Simulation summary

[DFT (PBEsol)] LiOsF6 (space group R-3): formation energy = -2.13 eV per atom
[LAK] TaNi6Sn (space group P4/mmm, no. 123) (remark: doubtful: it includes the strain energy of another functional's geometry): formation energy = -0.10 eV per atom